{"compound": "monoclinic Hf2Ti3VN6", "space_group": "Pm, #6", "system": "fluorine substitutional on nitrogen (F_N) (next to 2 Hf, 2 Ti and 2 V), substituted fraction x = 1/12", "method": "PBEsol", "remark": "doubtful: the cell isn't fully relaxed", "DOS near EF (about ±0.4 eV) [states/eV per atom]": 0.506, "net spin magnetisation per cell [μB]": 0.000, "maximum spin magnetic moment on a single atom [μB]": 0.000}
{"compound": "cubic TiRuRhZn", "space_group": "F-43m, #216", "system": "(110) facet, 8.5 Å thick film", "method": "HSE06", "WF [eV]": 4.40}
{"compound": "orthorhombic BaTiO3", "system": "ruthenium substitutional on titanium (RuTi), substituted fraction x = 1/6", "method": "LDA", "remark": "doubtful: it includes the strain energy of another functional's geometry", "substitutional energy [eV]": 6.56}
{"compound": "hexagonal Y10Ga3Sb3", "space_group": "P-62m, #189", "system": "neutral native gallium interstitial (Ga_i), 32-site supercell, all Δμ = 0 relative to the elemental phases", "method": "MACE-MPA-0 (machine-learned potential)", "formation energy E_f [eV]": -0.40}
{"compound": "Ca6Ge2O", "space_group": "P21/c", "system": "neutral N interstitial, 36-atom cell", "method": "r²SCAN", "largest displacement magnitude among host-lattice atoms [Å]": 0.148}
{"compound": "orthorhombic Sr2Ag4GaSn3", "space_group": "C222, #21", "method": "rev-vdW-DF2", "DOS near EF (about ±0.4 eV) [states/eV per atom]": 0.460}
{"compound": "orthorhombic AgInTiS3", "space_group": "Cmcm, #63", "system": "(010) facet, 7.6 Å thick film", "method": "r²SCAN", "nearest-neighbor distance averaged over all atoms [Å]": 2.437, "geometric slab thickness excluding atomic radii [Å]": 5.235, "shortest nearest-neighbor distance [Å]": 2.324}
{"compound": "monoclinic ZrTiSe3Te", "space_group": "Pm, #6", "method": "r2SCAN+D3(BJ)", "cell parameter a [Å]": 6.439, "lattice parameter b [Å]": 3.713, "c-axis lattice parameter [Å]": 12.54}